Simulation summary

crystal & system & functional & remark & Bader charge of the attacked Y [e] & Bader charge of the leaving O [e] \\
\hline
amorphous Y2O3 & reaction Y-O + HF → Y-F + H-O of one molecule with one Y-O bond, at one 3.91 Å bond picked for a low transition state, with the attacked Y bonded to 5 O, and the leaving O to 3 Y at angles of 81°, 89° and 136° to the bond, before the molecule comes & r2SCAN+rVV10 & a learned potential made the glass & 2.15 & -1.44 \\
amorphous Y2Si2O7 & reaction Y-O + H2O → Y-OH + H-O of one molecule with one Y-O bond, at one 2.39 Å bond picked for a low transition state, with the attacked Y bonded to 8 O, and the leaving O to 1 Si and 2 Y at angles of 92° and 112° to the bond, before the molecule comes & r2SCAN+rVV10 & a learned potential made the glass & 2.27 & -1.57 \\